the gas-phase ligand exchange YCl3 + Al(N(CH3)2)3 → Y(N(CH3)2)Cl2 + Al(N(CH3)2)2Cl | r2SCAN-D4//ωB97X-D3(BJ) (remark: not checked against measurements) | 298 K reaction enthalpy: 23.1 kJ/mol
the gas-phase ligand exchange MoF5 + BCl3 → MoClF4 + BCl2F | ωB97M-V//ωB97X-D3(BJ) (remark: not checked against measurements) | 298 K reaction enthalpy: -61.6 kJ/mol | free enthalpy of reaction Δ$_{r}$G at 100 °C and 1 bar: -62.7 kJ/mol | free enthalpy of reaction Δ$_{r}$G at 200 °C and 1 bar: -63.2 kJ/mol | free enthalpy of reaction Δ$_{r}$G at 300 °C and 1 bar: -63.8 kJ/mol | free enthalpy of reaction Δ$_{r}$G at 400 °C and 1 bar: -64.4 kJ/mol